{"compound": "trigonal lithium niobate", "system": "tungsten replacing lithium", "method": "r2SCAN", "QTAIM charge of the W atom with the defect in the +5 charge state [e]": 3.17, "QTAIM charge of the W atom with the defect in the +4 charge state [e]": 2.86, "QTAIM charge of the W atom with the defect in the -1 charge state [e]": 1.74}
{"compound": "In4AsP3", "space_group": "P-43m", "system": "interstitial W, an ordered alloy", "method": "r²SCAN+rVV10", "QTAIM charge of the W atom with the defect in the +3 charge state [e]": 0.82, "QTAIM charge of the W atom with the defect in the 0 charge state [e]": 0.58}
{"compound": "wurtzite cadmium sulfide", "space_group": "P63mc", "system": "tungsten replacing cadmium", "method": "r²SCAN+rVV10", "remark": "this charge state isn't settled", "QTAIM charge of the W atom with the defect in the +1 charge state [e]": 1.46}
{"compound": "hexagonal cadmium selenide", "system": "tungsten in an interstitial position", "method": "r²SCAN+rVV10", "QTAIM charge of the W atom with the defect in the +3 charge state [e]": 1.25, "QTAIM charge of the W atom with the defect in the +2 charge state [e]": 1.10}
{"compound": "YAG (YAG)", "space_group": "Ia-3d", "system": "tungsten replacing yttrium", "method": "r2SCAN", "QTAIM charge of the W atom with the defect in the +3 charge state [e]": 3.14, "QTAIM charge of the W atom with the defect in the +2 charge state [e]": 2.79, "QTAIM charge of the W atom with the defect in the +1 charge state [e]": 2.42, "QTAIM charge of the W atom with the defect in the 0 charge state [e]": 1.96, "QTAIM charge of the W atom with the defect in the -1 charge state [e]": 1.47}
{"compound": "ScAl7N8", "space_group": "Cm", "system": "interstitial W, an ordered alloy", "method": "r2SCAN", "QTAIM charge of the W atom with the defect in the +6 charge state [e]": 2.51, "QTAIM charge of the W atom with the defect in the +5 charge state [e]": 2.21, "QTAIM charge of the W atom with the defect in the +4 charge state [e]": 1.81, "QTAIM charge of the W atom with the defect in the +3 charge state [e]": 1.43, "QTAIM charge of the W atom with the defect in the +1 charge state [e]": 0.35, "QTAIM charge of the W atom with the defect in the 0 charge state [e]": -0.12}
{"compound": "Pb2ZrTiO6 (PZT 50/50)", "space_group": "R3m", "system": "tungsten in an interstitial position", "method": "r2SCAN", "remark": "this charge state isn't settled", "QTAIM charge of the W atom with the defect in the +4 charge state [e]": 2.29, "QTAIM charge of the W atom with the defect in the +3 charge state [e]": 1.99}
{"compound": "HfZrO4 (HZO)", "space_group": "P21", "system": "tungsten replacing hafnium, chemically ordered alloy", "method": "r2SCAN", "QTAIM charge of the W atom with the defect in the +2 charge state [e]": 3.15, "QTAIM charge of the W atom with the defect in the +1 charge state [e]": 2.84, "QTAIM charge of the W atom with the defect in the 0 charge state [e]": 2.47, "QTAIM charge of the W atom with the defect in the -1 charge state [e]": 2.06, "QTAIM charge of the W atom with the defect in the -2 charge state [e]": 1.72, "QTAIM charge of the W atom with the defect in the -3 charge state [e]": 1.37}